Formula	Case	Functional	Remark	Result
surface reaction CH3C(CH2)NC(CH3)NC(CH2)CH2* + O* ⟶ CH3C(CH)NC(CH3)NC(CH2)CH2* + OH* on the Cu(111) slab	-	r2SCAN+rVV10//rev-vdW-DF2	not checked against measurements	reaction energy (each species adsorbed separately) -0.25 eV
CH3CH2OH* dissociation to CH3CHOH* + H* at the (111) surface of rhodium	-	rev-vdW-DF2	not checked against measurements	reaction energy (each species adsorbed separately) -0.14 eV
a-SiO2 with a surface OH coverage of 4.1 per nm²	reaction [C2F3O2]* + Ru(tmm)(CO)3 → [C2F3O2]Ru(tmm)(CO)2* + CO (Ru(tmm)(CO)3 = tricarbonyl(trimethylenemethane)ruthenium) at a full inhibitor layer of CF3COOH (bound by CF3COOH + OH* → C2O2F3* + H2O; 3.4 per nm²), 1.45 nm² cell	ωB97M-V//r2SCAN+rVV10	not checked against measurements; one patch of a glass that a learned potential made; the slab has a lower form	reaction energy (from the separated reactants to the adsorbed products) 0.59 eV; reaction energy (from the separated reactants to the separated products) 0.90 eV
surface reaction AlF3_ads → AlF2_ads + F_ads on RhAl(110), Al/Rh termination	-	optB88-vdW//rev-vdW-DF2	this method puts whole depositions too far uphill	reaction energy (each species adsorbed separately) 0.59 eV
surface reaction CH3N(CH2)CHCN(CH3)CH3* + O* ⟶ CH3N(CH)CHCN(CH3)CH3* + OH* on the Co(0001) slab	-	RPBE//rev-vdW-DF2	not checked against measurements	reaction energy (each species adsorbed separately) 0.20 eV
Si(100) 2×1 with both atoms of every dimer bearing one H	etch step (*Ge)(*Si)(*SiH)SiH + H(g) → (*Ge)(*Si)SiH2 + *SiH• (H• breaking the Si-Si dimer bond; Ge in place of one of the site's Si neighbours), 1.18 nm² cell	ωB97M-V//r2SCAN+rVV10	not checked against measurements	reaction energy (from the separated reactants to the product) -1.26 eV
surface reaction MoF6(ads) + SiI3(ads) → MoF5(ads) + SiFI3(ads) on Si-terminated Mo3Si(110)	-	r2SCAN+rVV10//rev-vdW-DF2	this method puts whole depositions too far uphill	reaction energy (each species adsorbed separately) -1.13 eV
CH2NC(CH3)NCH2(ads) → CH2NC(CH3)NCH(ads) + H(ads) on Ni-terminated δ-Ni2Si(100) (axes b < a < c)	-	rev-vdW-DF2	not checked against measurements	reaction energy (each species adsorbed separately) 0.53 eV
amorphous As2Se3	reaction As-As + H2O → As-OH + H-As of one molecule with one As-As bond, mean over 3 typical bonds	r2SCAN on r2SCAN+rVV10 geometries	the same calculation in r2SCAN+rVV10 missed its lab check on reaction energies; a learned potential made the glass; many such bonds gave no path; at some sites the attacked bond doesn't fully break	reaction energy (from the free gas and the empty glass, negative if favourable) 1.11 eV
the reaction Al(N(CH3)2)3F* → Al(N(CH3)2)2F* + N(CH3)2* on Al-terminated RuAl(100)	-	rev-vdW-DF2	this method puts whole depositions too far uphill	reaction energy (each species adsorbed separately) -0.35 eV
Si2H6* → 2 SiH3* on Si-precovered Mo(110) (10.7 Si/nm²)	1.12 nm² cell	RPBE//rev-vdW-DF2	not checked against measurements	reaction energy (each species adsorbed separately) -1.21 eV
the reaction RhCl2* + H* → RhCl* + HCl* on Si-terminated MnP-type RhSi(011) (axes b < a < c)	-	r2SCAN+rVV10//rev-vdW-DF2	this method puts whole depositions too far uphill	reaction energy (each species adsorbed separately) 1.01 eV